Simulation summary

Calculations on the gas-phase oxygen transfer Rh(acac)(CO) + N2O → RhO(acac)(CO) + N2 (acac: acetylacetonate) with transition-state theory with Eckart tunneling on PW6B95-D3(BJ)//ωB97X-D3(BJ) (remark: the same calculation in ωB97M-V missed its lab check on rates; spin-contaminated; needs a change of spin, so may be far slower) yield a log10 of the HPL rate coefficient (cm³ molecule⁻¹ s⁻¹) on the singlet PES at 100 °C of -21.0, a log10 of the HPL rate coefficient (cm³ molecule⁻¹ s⁻¹) on the singlet PES at 200 °C of -19.5, a log10 of the HPL rate coefficient (cm³ molecule⁻¹ s⁻¹) on the singlet PES at 300 °C of -18.4 and a log10 of the HPL rate coefficient (cm³ molecule⁻¹ s⁻¹) on the singlet PES at 400 °C of -17.6.

Calculations on the gas-phase reaction MoH2Cp2 + B(OH)(OSiH3)2 → MoH(OB(OSiH3)2)Cp2 + H2 (second reactant: a molecular model of boron's hydroxyl; surface modeled: silica) with transition-state theory with Eckart tunneling on ωB97M-V//ωB97X-D3(BJ) (remark: not checked against measurements) yield a decadic logarithm of the reaction rate constant in cm³ per molecule per second at 100 °C in the high-pressure limit of -38.9, a decadic logarithm of the reaction rate constant in cm³ per molecule per second at 200 °C in the high-pressure limit of -33.9, a decadic logarithm of the reaction rate constant in cm³ per molecule per second at 300 °C in the high-pressure limit of -30.6 and a decadic logarithm of the reaction rate constant in cm³ per molecule per second at 400 °C in the high-pressure limit of -28.2.

With transition-state theory with Eckart tunneling on PBE0-D3(BJ)//ωB97X-D3(BJ), we obtain for the gas-phase reaction SiCl(CH3)3 + Si(OOH)(OSiH3)3 → Si(CH3)3(OOSi(OSiH3)3) + HCl (second reactant: a molecular model of a hydroperoxide; surface modeled: silica) (remark: not checked against measurements) a decadic logarithm of the reaction rate constant in cm³ per molecule per second at 100 °C in the high-pressure limit of -30.3, a decadic logarithm of the reaction rate constant in cm³ per molecule per second at 200 °C in the high-pressure limit of -27.4, a decadic logarithm of the reaction rate constant in cm³ per molecule per second at 300 °C in the high-pressure limit of -25.5 and a decadic logarithm of the reaction rate constant in cm³ per molecule per second at 400 °C in the high-pressure limit of -24.2.

With transition-state theory with Eckart tunneling on r2SCAN-D4//ωB97X-D3(BJ), we obtain for the gas-phase oxidative addition WCp2 + CH3OH → WH(CH3O)Cp2 (remark: the same calculation in ωB97M-V missed its lab check on rates; needs a change of spin, so may be far slower; may be far slower at low pressure; strong spin-orbit coupling is left out) a log10 of the HPL rate coefficient (cm³ molecule⁻¹ s⁻¹) on the singlet PES at 100 °C of -16.4, a log10 of the HPL rate coefficient (cm³ molecule⁻¹ s⁻¹) on the singlet PES at 200 °C of -16.2, a log10 of the HPL rate coefficient (cm³ molecule⁻¹ s⁻¹) on the singlet PES at 300 °C of -16.0 and a log10 of the HPL rate coefficient (cm³ molecule⁻¹ s⁻¹) on the singlet PES at 400 °C of -15.8.

With transition-state theory with Eckart tunneling on PW6B95-D3(BJ)//ωB97X-D3(BJ), we obtain for the abstraction reaction ZnCl₂ + SiH₃ → ZnCl + SiH₃Cl in the gas phase a decadic logarithm of the reaction rate constant in cm³ per molecule per second at 100 °C in the high-pressure limit of -12.4, a decadic logarithm of the reaction rate constant in cm³ per molecule per second at 200 °C in the high-pressure limit of -12.3, a decadic logarithm of the reaction rate constant in cm³ per molecule per second at 300 °C in the high-pressure limit of -12.3 and a decadic logarithm of the reaction rate constant in cm³ per molecule per second at 400 °C in the high-pressure limit of -12.2.

Calculations on the homogeneous gas reaction in which MoO₂F₂ and Si₂H₆ swap ligands to yield MoH(O)₂F and SiH₃SiH₂F with transition-state theory with Eckart tunneling on CCSD(T)//ωB97X-D3(BJ) (remark: not checked against measurements; its basis overbinds saddles with such heavy atoms, so the barrier is probably too low) yield a decadic logarithm of the reaction rate constant in cm³ per molecule per second at 100 °C in the high-pressure limit of -23.3, a decadic logarithm of the reaction rate constant in cm³ per molecule per second at 200 °C in the high-pressure limit of -21.4, a decadic logarithm of the reaction rate constant in cm³ per molecule per second at 300 °C in the high-pressure limit of -20.1 and a decadic logarithm of the reaction rate constant in cm³ per molecule per second at 400 °C in the high-pressure limit of -19.2.

Calculations on the gas-phase addition MoO2Cl2 + CH3OH → MoO(CH3O)(OH)Cl2 with transition-state theory with Eckart tunneling on PW6B95-D3(BJ)//ωB97X-D3(BJ) (remark: not checked against measurements; may be far slower at low pressure) yield a decadic logarithm of the reaction rate constant in cm³ per molecule per second at 100 °C in the high-pressure limit of -23.3, a decadic logarithm of the reaction rate constant in cm³ per molecule per second at 200 °C in the high-pressure limit of -21.5, a decadic logarithm of the reaction rate constant in cm³ per molecule per second at 300 °C in the high-pressure limit of -20.3 and a decadic logarithm of the reaction rate constant in cm³ per molecule per second at 400 °C in the high-pressure limit of -19.4.

With transition-state theory with Eckart tunneling on ωB97M-V//ωB97X-D3(BJ), we obtain for the gas-phase oxidative-addition pathway from RhCl(PF₃) + NH₃ to RhH(NH₂)Cl(PF₃) (remark: this method missed its lab check on rates; needs a change of spin, so may be far slower; may be far slower at low pressure) a log10 of the HPL rate coefficient (cm³ molecule⁻¹ s⁻¹) on the singlet PES at 100 °C of -16.8, a log10 of the HPL rate coefficient (cm³ molecule⁻¹ s⁻¹) on the singlet PES at 200 °C of -16.2, a log10 of the HPL rate coefficient (cm³ molecule⁻¹ s⁻¹) on the singlet PES at 300 °C of -15.7 and a log10 of the HPL rate coefficient (cm³ molecule⁻¹ s⁻¹) on the singlet PES at 400 °C of -15.3.

With transition-state theory with Eckart tunneling on ωB97M-V//ωB97X-D3(BJ), we obtain for the gas-phase reaction MoH2Cp2 + Si(OH)(NH2)3 → MoH(OSi(NH2)3)Cp2 + H2 (second reactant: a molecular model of a silanol on nitride; surface modeled: silicon nitride) (remark: not checked against measurements) a decadic logarithm of the reaction rate constant in cm³ per molecule per second at 100 °C in the high-pressure limit of -42.9, a decadic logarithm of the reaction rate constant in cm³ per molecule per second at 200 °C in the high-pressure limit of -37.1, a decadic logarithm of the reaction rate constant in cm³ per molecule per second at 300 °C in the high-pressure limit of -33.3 and a decadic logarithm of the reaction rate constant in cm³ per molecule per second at 400 °C in the high-pressure limit of -30.7.

Calculations on the gas-phase reaction HfI4 + Si(OH)(OSiH3)3 → Hf(OSi(OSiH3)3)I3 + HI (second reactant: a molecular model of a lone silanol; surface modeled: silica) with transition-state theory with Eckart tunneling on PBE0-D3(BJ)//ωB97X-D3(BJ) (remark: not checked against measurements; another of the model's groups binds in the highest saddle, which may lie too low; overstated, as the saddle lies below the reactants) yield a decadic logarithm of the reaction rate constant in cm³ per molecule per second at 100 °C in the high-pressure limit of -15.6, a decadic logarithm of the reaction rate constant in cm³ per molecule per second at 200 °C in the high-pressure limit of -16.0, a decadic logarithm of the reaction rate constant in cm³ per molecule per second at 300 °C in the high-pressure limit of -16.2 and a decadic logarithm of the reaction rate constant in cm³ per molecule per second at 400 °C in the high-pressure limit of -16.3.

With transition-state theory with Eckart tunneling on PBE0-D3(BJ)//ωB97X-D3(BJ), we obtain for the gas-phase reaction HfCp2Cl2 + cyclo[NHSiH2NHSiH2] → Hf(cyclo[NSiH2NHSiH2])Cp2Cl + HCl (second reactant: a molecular model of a silazane ring of two Si; surface modeled: silicon nitride) (remark: not checked against measurements; a structure keeps a stray imaginary mode) a decadic logarithm of the reaction rate constant in cm³ per molecule per second at 100 °C in the high-pressure limit of -20.4, a decadic logarithm of the reaction rate constant in cm³ per molecule per second at 200 °C in the high-pressure limit of -18.7, a decadic logarithm of the reaction rate constant in cm³ per molecule per second at 300 °C in the high-pressure limit of -17.9 and a decadic logarithm of the reaction rate constant in cm³ per molecule per second at 400 °C in the high-pressure limit of -17.5.

Calculations on the homogeneous gas reaction in which MoO₂Br₂ and SiH₂Cl₂ swap ligands to yield MoO₂BrCl and SiH₂BrCl with transition-state theory with Eckart tunneling on CCSD(T)//ωB97X-D3(BJ) (remark: not checked against measurements; its basis overbinds saddles with such heavy atoms, so the barrier is probably too low) yield a decadic logarithm of the reaction rate constant in cm³ per molecule per second at 100 °C in the high-pressure limit of -30.0, a decadic logarithm of the reaction rate constant in cm³ per molecule per second at 200 °C in the high-pressure limit of -26.8, a decadic logarithm of the reaction rate constant in cm³ per molecule per second at 300 °C in the high-pressure limit of -24.7 and a decadic logarithm of the reaction rate constant in cm³ per molecule per second at 400 °C in the high-pressure limit of -23.2.